Computed values

Compound & Functional & Remark & Single-path hopping rate in the most favorable direction at 25 °C [s⁻¹] & Single-path hopping rate in the most favorable direction at 100 °C [s⁻¹] & Single-path hopping rate in the most favorable direction at 250 °C [s⁻¹] & Single-path hopping rate in the most favorable direction at 400 °C [s⁻¹] \\
\hline
isolated Ta adatom on Cu(110) under 3% biaxial compressive strain & transition-state theory on RPBE with r2SCAN+rVV10's prefactor & not checked against measurements; the adatom is metastable, as it's lower once it enters or rearranges the surface; the adatom is partly embedded, or the surface buckles under it; the prefactor is assumed, and may be tenfold off & 670000 & 1.6e+07 & 6.2e+08 & 4.7e+09 \\